* a free-standing (111) film of 5 cation layers cut from monoclinic (P21/c) Hf0.5Zr0.5O2, Hf and Zr in alternate planes, with 3 NH3 taken up on each face per 49 Å² cell: PBEsol on r2SCAN+rVV10 geometries (remark: not checked against measurements; sensitive to the arrangement of H) absolute vacuum-level difference between the two surfaces 0.57 eV
* unsupported 6-cation-layer (010) slab cleaved from ferroelectric o-HfO2 (Pca21), bulk P along [001], NH3 surface density of 1 per 26 Å² on each of the two faces: PBEsol on r2SCAN+rVV10 geometries (remark: not checked against measurements; sensitive to the arrangement of H) absolute vacuum-level difference between the two surfaces 0.01 eV
* a free-standing (10-10) film of 6 cation layers cut from wurtzite (P63mc) AlN, 2×1 cell, with 2 HF taken up on each face per 31 Å² cell: LDA on r2SCAN+rVV10 geometries (remark: not checked against measurements; sensitive to the arrangement of H) absolute vacuum-level difference between the two surfaces 0.01 eV
* freestanding (211)-oriented antipolar Pbca ZrO2 thin film with a thickness of 5 cation layers, 4 adsorbed H2O per face per 91 Å² surface unit cell, indices based on a 10.1 × 5.3 × 5.1 Å unit cell: r2SCAN+rVV10 (remark: not checked against measurements; sensitive to the arrangement of H) absolute vacuum-level difference between the two surfaces 0.00 eV, change in ionization potential relative to the bare film (from the bulk VBM, averaged over both surfaces) -1.00 eV
* a free-standing (110) film of 12 cation layers cut from anatase (I41/amd) TiO2, with 1 H2O taken up on each face per 25 Å² cell: LDA on r2SCAN+rVV10 geometries (remark: not checked against measurements; sensitive to the arrangement of H) absolute vacuum-level difference between the two surfaces 0.00 eV
* unsupported (110) slab of rutile GeO2 (space group P42/mnm) containing 4 cation layers, 2×1 supercell, 5 H2O adsorbed on each surface per 36 Å² cell: r2SCAN+rVV10 (remark: not checked against measurements; some molecules are loosely bound and turn easily; sensitive to the arrangement of H) absolute vacuum-level difference between the two surfaces 0.00 eV, change in ionization potential relative to the bare film (from the bulk VBM, averaged over both surfaces) -3.00 eV
* self-standing CeO2(100) film of 6 cationic layers derived from the bulk Fm-3m fluorite structure, double-sided H2O adsorption, 2 per side per 29 Å² cell: r2SCAN+rVV10 (remark: not checked against measurements; sensitive to the arrangement of H) absolute vacuum-level difference between the two surfaces 0.00 eV, change in ionization potential relative to the bare film (from the bulk VBM, averaged over both surfaces) -1.28 eV
* unsupported (110) nanosheet of 10 cation layers taken from cubic rock-salt MgO (Fm-3m), 2×2 supercell, 7 H2O adsorbed on each surface per 50 Å² cell: r2SCAN+rVV10 (remark: not checked against measurements; some molecules are loosely bound and turn easily; sensitive to the arrangement of H) absolute vacuum-level difference between the two surfaces 0.01 eV, change in ionization potential relative to the bare film (from the bulk VBM, averaged over both surfaces) 1.31 eV
* freestanding (10-10)-oriented α-Al2O3 (corundum structure, R-3c) film 12 cation layers thick, 3 adsorbed NH3 per face per 62 Å² surface unit cell, indices based on a 4.8 × 4.8 × 13.0 Å unit cell: r2SCAN on r2SCAN+rVV10 geometries (remark: not checked against measurements; sensitive to the arrangement of H) absolute vacuum-level difference between the two surfaces 0.00 eV
* a free-standing (100) film of 6 cation layers cut from rutile (P42/mnm) SnO2, 2×1 cell, with 1 NH3 taken up on each face per 30 Å² cell: r2SCAN+rVV10 (remark: not checked against measurements; sensitive to the arrangement of H) absolute vacuum-level difference between the two surfaces 0.00 eV, change in ionization potential relative to the bare film (from the bulk VBM, averaged over both surfaces) -2.07 eV
* substrate-free (100) film of beta-Ga2O3 (C2/m) made up of 6 cationic layers, planes indexed in a 12.2 × 3.0 × 5.8 Å lattice, (2×1) surface mesh, loading of 2 H2O/35 Å² on each face: LDA on r2SCAN+rVV10 geometries (remark: not checked against measurements; sensitive to the arrangement of H) absolute vacuum-level difference between the two surfaces 0.28 eV
* a free-standing (10-10) film of 6 cation layers cut from wurtzite (P63mc) GaN, 2×1 cell, with 2 HCl taken up on each face per 33 Å² cell: r2SCAN+rVV10 (remark: not checked against measurements; sensitive to the arrangement of H) absolute vacuum-level difference between the two surfaces 0.00 eV, change in ionization potential relative to the bare film (from the bulk VBM, averaged over both surfaces) 1.60 eV